Simulation summary

compound  space group  case  method  remark  softest optical mode frequency at q = 0 (negative if unstable) [cm^-1]
ordered AlP$_{0.2}$As$_{0.8}$  Imm2, #44  -  DFT-PBEsol  -  74.31
NaMgSb  P4/nmm  -1% uniaxial strain along [110]  DFT-PBEsol  -  73.01
FePd$_{2}$Co$_{2}$Pt$_{4}$  Cm, #8  -  PET-OMat-S (machine-learned potential)  -  73.51
ZrVPd$_{2}$Si$_{4}$  Pmmm, #47  -  PET-OMAD-S (machine-learned potential)  -  34.41
PbAl2O4  P21/m  -  SevenNet-l3i5+D3(BJ) (machine-learned potential)  -  61.12
SrCuOF  P4/nmm, #129  -  DFT-PBEsol  -  -262.4
Hf$_{5}$Ga$_{4}$  P6$_{3}$/mcm, #193  -  MACE-MPA-0 (machine-learned potential)  -  49.64
PdCoPt$_{4}$  Pmmm, #47  -  SevenNet-l3i5 (machine-learned potential)  -  55.49
PaRu$_{2}$In  Fm$\bar{3}$m, #225  (001) in-plane biaxial strain of +1.6%, no out-of-plane cell relaxation  DFT-PBEsol  -  88.87
Ru$_{3}$Zn  Imm2, #44  -  MACE-MPA-0 (machine-learned potential)  -  62.27
RbY$_{2}$TlSe$_{4}$  P$\bar{6}$m2, #187  -  DFT-PBEsol  -  37.99
Ba$_{2}$OsBiO$_{6}$  R$\bar{3}$, #148  -  MACE-MPA-0 (machine-learned potential)  -  47.18
TlLiZnS$_{2}$  I$\bar{4}$m2, #119  -  AM05  -  30.34
CoAgAl$_{5}$  R3m, #160  -  PET-OMat-S (machine-learned potential)  -  52.10
Ni$_{2}$W$_{2}$Si$_{3}$Ge  P4mm, #99  -  DFT-HSE06  -  10.60
CuAsTe  Pbcn, #60  -  PET-OMat-S (machine-learned potential)  -  21.05
Rb$_{2}$TeO$_{4}$ (rubidium tellurate)  I4/mmm, #139  -  SevenNet-0 (machine-learned potential)  -  87.81
C11H12FIN4O3  P1  at 0.5 GPa  r2SCAN+D3(BJ)  -  48.40
ZnAl2Se2S2  P-4  -  PET-OMat-S (machine-learned potential)  -  68.81
Fe$_{7}$Pt$_{2}$Co$_{5}$  P4/mmm, #123  -  PET-OMat-S (machine-learned potential)  -  42.56
Zr$_{2}$CdC  P6$_{3}$/mmc, #194  -  DFT-HSE06  -  36.54
RbCuFeTe2  I-4m2  -  MACE-MPA-0 (machine-learned potential)  not the ground state  49.37
TiRhPtCu  Pmmm, #47  -  DFT-PBEsol  -  127.7
Cd2Mg4S3Se3  P3m1  -  DFT-PBEsol  -  25.51
ZnLi₂GeS₄  I4̄2m  -  SevenNet-l3i5 (machine-learned potential)  -  101.7
Zr$_{4}$NO  I4$_{1}$md, #109  -  MACE-MPA-0 (machine-learned potential)  -  45.55
36H-silicon carbide  -  -  DFT-r2SCAN  -  27.07
RuCrAs$_{2}$  Pmc2$_{1}$, #26  -  SevenNet-0 (machine-learned potential)  -  77.25
Nb$_{5}$Ta  P$\bar{6}$2m, #189  -  PET-OMAD-S (machine-learned potential)  -  -54.51
monoclinic carbon tetrabromide  C2/c, #15  pressure: 2 GPa  rVV10  -  18.99
SrPdPO$_{6}$  P312, #149  -  DFT-PBEsol  -  125.5
Ta$_{2}$NiMo$_{6}$  C2/m, #12  -  PET-OMat-S (machine-learned potential)  -  114.0